Simulation summary

We ran PBEsol on Rb3AuCl2 [Immm] and found that its directional harmonic mean hole mass ⟨1/mh*⟩⁻¹ is 1.413 m_0, its GH is 7.13 GPa, its polycrystalline Young's modulus (Hill) is 18.36 GPa, its Poisson's ratio (Voigt–Reuss–Hill average) is 0.287 and its polycrystalline P-wave velocity is 2.461 km/s.

When Sc4Al3GaO12 [P-1] is calculated with r2SCAN+rVV10, the directional harmonic mean hole mass ⟨1/mh*⟩⁻¹ is 1.177 m_0.

We ran LDA on Ge3Se4O2 [P1] and found that its directional harmonic mean hole mass ⟨1/mh*⟩⁻¹ is 1.133 m_0.

We ran r2SCAN on Mg2NiO3 [Immm] (remark: doubtful) and found that its directional harmonic mean hole mass ⟨1/mh*⟩⁻¹ is 2.086 m_0.

We ran vdW-DF3-opt2 on NaBaP [P4/nmm] and found that its directional harmonic mean hole mass ⟨1/mh*⟩⁻¹ is 0.333 m_0.

We ran LDA on SrScPO [Pmc21] and found that its directional harmonic mean hole mass ⟨1/mh*⟩⁻¹ is 0.424 m_0.

When LaY4LiS8 [I-4] is calculated with PBEsol, the directional harmonic mean hole mass ⟨1/mh*⟩⁻¹ is 0.616 m_0, the GH is 41.08 GPa, the polycrystalline Young's modulus (Hill) is 105.0 GPa, the elastic modulus C11 is 144.2 GPa, the elastic modulus C12 is 46.69 GPa and the elastic modulus C13 is 42.08 GPa.

We ran HISS on ordered Ga0.2Sc0.8N [I-4] and found that its directional harmonic mean hole mass ⟨1/mh*⟩⁻¹ is 3.072 m_0, its GH is 55.68 GPa, its polycrystalline Young's modulus (Hill) is 150.2 GPa, its elastic modulus C11 is 225.8 GPa, its elastic modulus C12 is 124.1 GPa and its elastic modulus C13 is 147.5 GPa.

When BaSrScSbO6 [F-43m] is calculated with vdW-DF3-opt1, the directional harmonic mean hole mass ⟨1/mh*⟩⁻¹ is 1.143 m_0, the GH is 98.88 GPa, the polycrystalline Young's modulus (Hill) is 244.0 GPa, the largest normal-mode wavenumber at the simulation cell's Brillouin-zone center is 768.8 cm-1, the Poisson's ratio (Voigt–Reuss–Hill average) is 0.234 and the polycrystalline P-wave velocity is 6.885 km/s.

When B3NP2 [Imm2] is calculated with GFN1-xTB (tight binding), the directional harmonic mean hole mass ⟨1/mh*⟩⁻¹ is 0.318 m_0, the GH is 169.3 GPa, the polycrystalline Young's modulus (Hill) is 399.4 GPa, the Poisson's ratio (Voigt–Reuss–Hill average) is 0.180 and the empirical-model Hv is 25.56 GPa.

We ran rVV10 on Ge3H12GaN [R3m] and found that its directional harmonic mean hole mass ⟨1/mh*⟩⁻¹ is 1.570 m_0, its elastic modulus C11 is 15.20 GPa, its elastic modulus C12 is 9.09 GPa, its elastic modulus C13 is 7.13 GPa and its elastic modulus C33 is 21.38 GPa.

We ran PBEsol+D3(BJ) on Al3P2As [P3m1] and found that its directional harmonic mean hole mass ⟨1/mh*⟩⁻¹ is 0.308 m_0.

When Al2BiSbO8 [Cmmm] is calculated with LDA, the directional harmonic mean hole mass ⟨1/mh*⟩⁻¹ is 1.267 m_0.

We ran PBEsol on SnHg6S3Te4 [Cm] (remark: doubtful: the gap is so narrow that the bands may be inverted) and found that its directional harmonic mean hole mass ⟨1/mh*⟩⁻¹ is 0.306 m_0.

We ran PBEsol on Zn2SnSiO6 [R3] and found that its directional harmonic mean hole mass ⟨1/mh*⟩⁻¹ is 2.333 m_0, its GH is 101.9 GPa, its polycrystalline Young's modulus (Hill) is 264.3 GPa, its elastic modulus C11 is 397.6 GPa and its elastic modulus C12 is 170.1 GPa.

When HfAuAl [F-43m] is calculated with OFR2, the directional harmonic mean hole mass ⟨1/mh*⟩⁻¹ is 1.033 m_0.